DFT results

When Pt4InSn12 in Im-3, no. 204 is calculated with r2SCAN, the states at Fermi level with spin-orbit coupling is 0.39 per eV per atom.
We ran r2SCAN on CeNi2Sn2 in I4/mmm, no. 139 and found that its states at Fermi level with spin-orbit coupling is 0.80 per eV per atom.
We ran r2SCAN on Hf6Zn6N in Fd-3m, no. 227 and found that its states at Fermi level with spin-orbit coupling is 0.82 per eV per atom and its cohesive energy with spin-orbit coupling is 4.38 eV/atom.
When Y2Pd2Pb in P4/mbm, no. 127 is calculated with r2SCAN, the states at Fermi level with spin-orbit coupling is 0.53 per eV per atom.